DFT results

[unimolecular rate theory on ωB97M(2)//PBE0-D3(BJ)] gaseous BH3, 10 Pa diluted in 100 Pa N₂ (remark: the same calculation in ωB97M-V missed its lab check on main-group rates; the vapour is mostly oligomers, which may decompose faster; faster routes may be missing): log10 of the total one-step unimolecular decomposition rate by way of monomers in s⁻¹ (100 °C) = -46.1, log10 of the total one-step unimolecular decomposition rate by way of monomers in s⁻¹ (200 °C) = -32.9, log10 of the total one-step unimolecular decomposition rate by way of monomers in s⁻¹ (300 °C) = -24.3, log10 of the total one-step unimolecular decomposition rate by way of monomers in s⁻¹ (400 °C) = -18.2